Task: estimate the r2SCAN result for a random mixed crystal of B0.133Ga0.867N [P6_3mc, No. 186].
Answer: formation energy -0.63 eV/atom

Task: estimate the r²SCAN+rVV10 result for a random alloy of BaAgP0.5Sb0.5 [P63/mmc].
Answer: formation energy -0.89 eV/atom

Q: What does r2SCAN give for a random mixed crystal of Cu0.767Ag0.233GaO2 [R-3m, No. 166]?
A: The formation energy is -1.48 eV/atom.

Q: What does r²SCAN+U give for scheelite-type yttrium chromate(V)?
A: The formation energy is -2.78 eV/atom.

Q: What does r2SCAN give for a random mixed crystal of Fe0.5Au0.5 [Im-3m, No. 229] (remark: The cell didn't keep the structure that is given, since it was strained by 21%, so its values are those of a distorted form)?
A: The formation energy is 0.10 eV/atom.

Q: What does r²SCAN+rVV10 give for Ca2SeCl2 [R-3m, No. 166]?
A: The formation energy is -2.60 eV/atom.

Q: What does r2SCAN give for a random mixed crystal of Ni0.267Fe0.733B [Cmcm, No. 63]?
A: The formation energy is -0.24 eV/atom.

Task: estimate the r2SCAN result for a random mixed crystal of Y0.75Gd0.25NbO4 [C2/c, No. 15].
Answer: formation energy -3.45 eV/atom